Calculated properties

ωB97M-V//PBE0-D3(BJ) run on the gas-phase reaction Ti(NEtMe)(OMe)3 → Ti(NHMe)(OMe)3 + C2H4 (remark: not checked against measurements) finished: ΔH‡ (298 K), one step = 278.7 kJ/mol, one-step activation free energy at 298 K and 1 bar = 279 kJ/mol, one-step activation free energy at 500 K and 1 bar = 279 kJ/mol, one-step activation free energy at 700 K and 1 bar = 279 kJ/mol
ωB97M-V//PBE0-D3(BJ) run on gas-phase reaction AlMe2Cl + NH3 → AlMeCl(NH2) + CH4 (remark: not checked against measurements; the barrier from the reactants' complex may be much higher) finished: enthalpy of activation at 298 K (one step, relative to separated reactants) = 18.5 kJ/mol, one-step Gibbs free energy barrier at 298 K and 1 bar relative to the separated reactants = 64 kJ/mol, one-step Gibbs free energy barrier at 500 K and 1 bar relative to the separated reactants = 95 kJ/mol, one-step Gibbs free energy barrier at 700 K and 1 bar relative to the separated reactants = 124 kJ/mol
ωB97M(2)//PBE0-D3(BJ) run on gas-phase reaction Sb(iBu)3 → SbH(iBu)2 + Me2C=CH2 (remark: not checked against measurements) finished: ΔH‡ (298 K), one step = 261.5 kJ/mol
PBE0-D3(BJ) run on gas-phase reaction Ti(NMe2)3(NEt2) → TiH(NMe2)3 + EtN=CHMe (remark: not checked against measurements) finished: ΔH‡ (298 K), one step = 186.3 kJ/mol, entropy of activation at 298 K and 1 bar (one step) = -19 J/(mol K)
ωB97M-V//ωB97X-D3(BJ) run on gas-phase insertion SiH(N(CH3)2)3 + SiH2 → CH3N(CH3)Si(N(CH3)2)(SiH3)N(CH3)CH3 (remark: this method missed its lab check on activation energies) finished: Δ‡H at 298 K (singlet PES, referenced to separated reactants) = -67.5 kJ/mol
CCSD(T)//ωB97M-V run on gas-phase reaction InH2(tBu) → InH + isobutane (remark: not checked against measurements; the program warned about an electronic state) finished: ΔH‡ (298 K), one step = 187.3 kJ/mol
ωB97M(2)//PBE0-D3(BJ) run on gas-phase reaction CH3N(CH3)CH2CHNCH3 → HN(CH3)2 + CH2CHNCH2 (remark: the same calculation in ωB97M-V missed its lab check on main-group barriers) finished: enthalpy of activation at 298 K for a single step = 309.8 kJ/mol
ωB97M-V//ωB97X-D3(BJ) run on gas-phase conversion of GeH4 to GeH3NHNH2 via protonolysis by N2H4 with release of H2 (remark: this method missed its lab check on activation energies) finished: Δ‡H at 298 K (singlet PES, referenced to separated reactants) = 195.2 kJ/mol